Compound  System  Functional  Remark  Result
α-quartz SiO2 (10-10) slab, vicinal silanol coverage 7.6 nm⁻²  etch step (*O)3SiF + HF(g) → (*O)2SiF2 + *OH (HF breaking the Si-O back bond, with a neighbouring group of the surface as the proton's relay), lateral cell size: 1.31 nm²  RPBE//r2SCAN+rVV10  r2SCAN+rVV10 missed its lab check on barriers  E_act (adsorbed reactants → TS) 2.25 eV; transition state energy ETS referenced to the free reactants 1.95 eV; reverse barrier 2.05 eV
β-Si3N4(0001) surface with 6.0 NH2 groups and 6.0 NH groups per nm²  etch step (*N)2(*NH)Si(OCH3) + HF(g) + H2O(g) → (*N)2SiF(OCH3)···*NH2 + H2O(g) (HF adding across the Si-N back bond (to *NH), with H2O as the proton's relay), lateral cell size: 1.50 nm²  HSE06-D3(BJ)//r2SCAN+rVV10 with a ωB97M-V cluster correction  r2SCAN+rVV10 missed its lab check on barriers  E_act (adsorbed reactants → TS) 1.36 eV; transition state energy ETS referenced to the free reactants 0.03 eV; effective barrier (largest energy rise from an earlier to a later state along the pathway, including desorption) 1.65 eV
Si(111):Cl (1 Cl per top Si)  etch step (*Si)3SiCl + NH3(g) → (*Si)3Si(NH2) + HCl(g) (NH3 replacing Cl), lateral cell size: 1.15 nm²  rev-vdW-DF2//r2SCAN+rVV10  r2SCAN+rVV10 missed its lab check on barriers  E_act (adsorbed reactants → TS) 0.89 eV; transition state energy ETS referenced to the free reactants 0.77 eV; Ea,rev (from adsorbed products) 0.63 eV; effective barrier (largest energy rise from an earlier to a later state along the pathway, including desorption) 0.89 eV
Ge(100)-(2×1), with one H on each dimer atom  etch step (*Ge)2(*GeH)Ge• + CH2F2(g) → (*Ge)2(*GeH)GeF + CH2F(g) (the dangling bond taking F from CH2F2), 1.28 nm² cell  rev-vdW-DF2//r2SCAN+rVV10  r2SCAN+rVV10 missed its lab check on barriers; semilocal DFT tends to lower or remove radicals' barriers  E_act (adsorbed reactants → TS) 1.06 eV; transition state energy ETS referenced to the free reactants 0.86 eV; Ea,rev (from adsorbed products) 0.61 eV; effective barrier (largest energy rise from an earlier to a later state along the pathway, including desorption) 1.06 eV